Computed values

We ran r2SCAN on orthorhombic Pmc2₁ MgZnO2 with Ce at 2.6×10²¹ cm⁻³ on 12.5% of Mg sites (ordered-alloy model without spin-orbit coupling, periodic arrangement of neutral dopant atoms, undoped bulk r2SCAN cell dimensions) (remark: not checked against measurements) and found that its mean energy of the minority-spin Ce f level in the conduction band (above the valence band edge) is 5.92 eV, its bottom of the minority-spin Ce f level in the conduction band (above the valence band edge) is 5.00 eV, its top of the minority-spin Ce f level in the conduction band (above the valence band edge) is 8.44 eV, its filling of the minority-spin Ce f level in the conduction band is 0.0 % and its share on Ce of the minority-spin Ce f level in the conduction band is 76 %.